Simulation summary

Task: estimate the DFT (r2SCAN) result for FeCrB (Fmmm).
Answer: average volume of chromium atoms by Bader partitioning 9.4 Å³, average volume of iron atoms by Bader partitioning 10.0 Å³ and average volume of boron atoms by Bader partitioning 8.3 Å³

Q: What does r²SCAN+U+rVV10 give for nickel chlorostannate (P-31c)?
A: The average volume of nickel atoms by Bader partitioning is 10.1 Å³, the average volume of tin atoms by Bader partitioning is 12.4 Å³ and the average volume of chlorine atoms by Bader partitioning is 28.0 Å³.

Task: estimate the r²SCAN+U result for V2CoSrNa2O8 (P21/c).
Answer: average volume of sodium atoms by Bader partitioning 8.3 Å³, average volume of strontium atoms by Bader partitioning 16.7 Å³, average volume of cobalt atoms by Bader partitioning 9.1 Å³, average volume of vanadium atoms by Bader partitioning 7.3 Å³ and average volume of oxygen atoms by Bader partitioning 15.2 Å³

Task: estimate the DFT (r2SCAN) result for MoWC2 (Pmm2).
Answer: average volume of tungsten atoms by Bader partitioning 11.4 Å³, average volume of molybdenum atoms by Bader partitioning 11.2 Å³ and average volume of carbon atoms by Bader partitioning 9.5 Å³

Q: What does r²SCAN+rVV10 give for UNa2Rb3S6 (C2/m)?
A: The average volume of rubidium atoms by Bader partitioning is 27.7 Å³, the average volume of sodium atoms by Bader partitioning is 9.6 Å³, the average volume of uranium atoms by Bader partitioning is 17.3 Å³ and the average volume of sulfur atoms by Bader partitioning is 35.1 Å³.

Task: estimate the DFT (r2SCAN) result for PtSrP (P-6m2).
Answer: average volume of strontium atoms by Bader partitioning 18.2 Å³, average volume of platinum atoms by Bader partitioning 26.1 Å³ and average volume of phosphorus atoms by Bader partitioning 21.8 Å³

Task: estimate the DFT (r2SCAN) result for Sr4CaB3N6 (Im-3m).
Answer: average volume of strontium atoms by Bader partitioning 18.2 Å³, average volume of calcium atoms by Bader partitioning 11.4 Å³, average volume of boron atoms by Bader partitioning 4.0 Å³ and average volume of nitrogen atoms by Bader partitioning 20.5 Å³

Q: What does r²SCAN+rVV10 give for LaAgSnSe3 (Pnma)?
A: The average volume of silver atoms by Bader partitioning is 20.3 Å³, the average volume of lanthanum atoms by Bader partitioning is 22.2 Å³, the average volume of tin atoms by Bader partitioning is 24.7 Å³ and the average volume of selenium atoms by Bader partitioning is 29.9 Å³.

Q: What does r²SCAN+U give for NiScTeO6 (P42nm)?
A: The average volume of nickel atoms by Bader partitioning is 7.8 Å³, the average volume of scandium atoms by Bader partitioning is 8.2 Å³, the average volume of tellurium atoms by Bader partitioning is 8.6 Å³ and the average volume of oxygen atoms by Bader partitioning is 12.5 Å³.

Q: What does r²SCAN+rVV10 give for GaGeBr (Cmcm)?
A: The average volume of gallium atoms by Bader partitioning is 18.1 Å³, the average volume of germanium atoms by Bader partitioning is 24.5 Å³ and the average volume of bromine atoms by Bader partitioning is 36.9 Å³.

Q: What does DFT (r2SCAN) give for RhNi2Sc3 (P4/mmm)?
A: The average volume of scandium atoms by Bader partitioning is 10.6 Å³, the average volume of nickel atoms by Bader partitioning is 20.3 Å³ and the average volume of rhodium atoms by Bader partitioning is 23.2 Å³.

Q: What does DFT (r2SCAN) give for BeRb4H6 (Cm)?
A: The average volume of rubidium atoms by Bader partitioning is 30.5 Å³, the average volume of beryllium atoms by Bader partitioning is 2.3 Å³ and the average volume of hydrogen atoms by Bader partitioning is 18.1 Å³.